With DFT-PBEsol, we obtain for MgCdZnSe<sub>2</sub>S in C2 an average electron effective mass of 0.13 m_e.
With rMGGAC, we obtain for Mg<sub>2</sub>Al<sub>2</sub>S<sub>2</sub>Se<sub>3</sub> in P-3m1 an average electron effective mass of 0.41 m_e.
Calculations on Sr<sub>2</sub>Ca<sub>2</sub>SnPb<sub>3</sub>Te<sub>8</sub> in C2/m with DFT (r2SCAN) yield an average electron effective mass of 0.22 m_e.
With rVV10, we obtain for a sheet of H<sub>3</sub>OBr in R3m (2 layers) an average electron effective mass of 0.46 m_e.
With HSE06+D3(BJ), we obtain for a sheet of AcFBrI in R3m (2 layers) an average electron effective mass of 0.53 m_e.
With rVV10, we obtain for a sheet of germanium monoselenide in R-3m (3 layers) (remark: doubtful) an average electron effective mass of 0.14 m_e.
Calculations on RbSnCl<sub>2</sub>I in P-1 with HLE16 (remark: doubtful) yield an average electron effective mass of 0.36 m_e.
Calculations on a sheet of MgSnSi2O6 in R3 (3 layers) with r²SCAN+rVV10 yield an average electron effective mass of 1.11 m_e.
With r²SCAN+D3(BJ), we obtain for a sheet of CdI2-type CaI2 in P-3m1 (2 layers) an average electron effective mass of 0.59 m_e.
Calculations on CsLiCdTe<sub>2</sub> in I-4m2 with optB88-vdW yield an average electron effective mass of 0.17 m_e.
Calculations on a sheet of ordered W<sub>0.5</sub>Mo<sub>0.5</sub>SSe in Pmc2<sub>1</sub> (2 layers) with vdW-DF3-opt2 (remark: doubtful) yield an average electron effective mass of 0.65 m_e.
Calculations on Y<sub>3</sub>ScAl<sub>4</sub>O<sub>12</sub> in Pm with rMS-RPBEl yield an average electron effective mass of 4.51 m_e.